## HfMoS2Te2 (P-6m2)
r²SCAN+rVV10 results
volume: 22 Å³/atom

## ordered LiSn<sub>1.5</sub>Ge<sub>0.5</sub>Te<sub>3</sub> (C2/m, No. 12)
GGA-PBEsol results
volume: 27 Å³/atom

## Zr<sub>3</sub>Rh<sub>2</sub>Ga<sub>4</sub> (P-6, No. 174), pressurized to 16 GPa
vdW-DF3-opt1 results
volume: 15 Å³/atom

## MoV<sub>2</sub>Te<sub>4</sub> (C2/m, No. 12)
PET-OMat-S (machine-learned potential) results
volume: 24 Å³/atom